Computed values

4H-silicon carbide, P–Sc defect pair (PSi–ScSi), 4H host, defect of charge 0 at the Si site having 4 C atoms between 1.88 and 1.89 Å away
functional: DFT (r2SCAN)
remark: such values missed their lab check
Si 2p initial-state CLS (binding-energy scale, perfect-crystal reference) of one atom at a distance of 4.6 Å from the defect centre: 0.06 eV
Si 2p initial-state CLS (binding-energy scale, perfect-crystal reference) of one atom at a distance of 4.7 Å from the defect centre: -0.22 eV

orthorhombic (Pca2_1) Hf₀.₅Zr₀.₅O₂(001) ferroelectric capacitor with W(110) electrodes at zero bias, film of 8 cation layers, cation-ordered alloy, lattice-matched bcc W, sharp interfaces and one domain, cubic fluorite as the P = 0 reference, first metal plane of the top electrode made of Ta, P down, away from the top interface
functional: PBEsol on r2SCAN+rVV10 geometries
remark: not checked against measurements
E_⊥ in the film (normal to the film plane, negative if opposing P): 3.4 MV/cm

Mn substituting for Al at the coincidence interface of NiAl(110) with Ta-terminated WC-type TaN(0001), substituting on the most compressed Al site, one solute atom per 1.51 nm², matched at 13:20 surface cells, rotated by 16.1°, TaN strained by 1.5% and -0.6%
functional: DFT (r2SCAN)
remark: not checked against measurements; an idealized interface, with no sites tried inside the TaN
E_seg relative to a substitutional site in bulk NiAl (negative if bound): 0.15 eV

interstitial H near the interface of amorphous Al2O3 on amorphous SiO2, 2.6 Å into the amorphous Al2O3 from interface 1, bonded to 1 O at charge +1, bonded to 2 Al at charge -1
functional: HISS
remark: one site in one model; its depth differs with its charge; the same calculation in HSE06 missed its lab check
Fermi level above the amorphous Al₂O₃ VBM at which charge states +1 and -1 have equal formation energy: 4.31 eV

alpha-aluminum oxide in R3̄c, S replacing O (SO), C2-symmetric defect with net charge 0
functional: RPBE at r2SCAN's lattice
mean S–Al distance (defect S to 2 Al neighbours): 2.087 Å

a-InGaZnO₄ cooled at a rate of 270 × 10¹² K/s, H atom (of a hydroxyl; nearest O at 0.974 and 2.35 Å; its O has Ga at 1.85 Å (which has 4 O), Zn at 2.00 Å (4 O)) at interstitial H (charge +1; as a hydroxyl; nearest metals Ga at 2.4 Å, Zn at 2.5 Å, Ga at 3.2 Å, Ga at 3.3 Å and In at 3.4 Å)
functional: HSE06 on r2SCAN geometries
remark: such values missed their lab check, which had only other elements; a learned potential made the glass
²H C_Q: 0.274 MHz
asymmetry parameter of the nuclear quadrupole interaction: 0.05

NH₂ on EtCp-precovered Mo(110) (2.3 EtCp/nm²), 1.75 nm² of surface per periodic cell
functional: rev-vdW-DF2
remark: this method missed its lab check on clean surfaces; the clean surface's cell may differ in width
ΔΔE_ads vs. clean surface (positive = weaker binding): 0.30 eV

rock-salt AlN co-doped with 4.17 at.% In and 4.17 at.% La (cation basis), no applied stress, one SQS realization with cell contents Al₄₄In₂La₂N₄₈
functional: DFT (LDA)
remark: not checked against measurements
unit-cell edge length a: 4.121 Å